Computed values

L12 Sn₃La (111) (t_film = 5.6 Å) was studied in GGA-PBEsol (remark: doubtful: it includes the strain energy of another functional's geometry), where its surface energy equals 0.69 J/m2. The (10-10) surface of Co2AlPb2 (P-3m1) (6.9 Å film) was studied in RPBE (remark: doubtful: it includes the strain energy of another functional's geometry), where its surface energy equals 1.28 J/m2. SnGe₂SeTe₂ (112̄0) (P3m1) (t_film = 6.2 Å) was studied in PET-OMAD-S (machine-learned potential), where its surface energy equals 0.49 J/m2. YLa₃ (0001) (P6₃/mmc) (t_film = 12.0 Å) was studied in GGA-PBE, where its surface energy equals 0.77 J/m2. MoGeSi (010) (Fdd2) (t_film = 8.8 Å) was studied in r²SCAN, where its surface energy equals 1.52 J/m2. Within PBE+D3(BJ), SrSi₂ (001) (P4₃32) (t_film = 8.2 Å) (remark: doubtful: it includes the strain energy of another functional's geometry) is found to have a surface energy of 1.15 J/m2. Within WC, orthorhombic NiGe (010) (t_film = 3.4 Å) (remark: doubtful: it includes the strain energy of another functional's geometry) is found to have a surface energy of 1.60 J/m2. The (100) surface of tetragonal SrHfO3 (I4/mcm) (5.8 Å film) was studied in PET-OMAD-S (machine-learned potential), where its surface energy equals 1.15 J/m2.